DFT results

Al₇As₄Sb₃ (space group No. 160) by MACE-MPA-0+D3(BJ) (machine-learned potential) => atomic volume 25.1 Å³/atom
Cd₄HgSe₅ (space group No. 119), +1% biaxial strain in the (100) plane by Stillinger-Weber (force field) => atomic volume 28.1 Å³/atom
TiWRu₂ (space group No. 123) by GGA-PBE => electronic density of states near the Fermi level (within about 0.2 eV) 0.714 states/eV per atom, average Fermi velocity 4.521 10⁵ m/s
InGaSe₂ (space group No. 123) by GGA-PBEsol (remark: doubtful) => average Fermi velocity 8.112 10⁵ m/s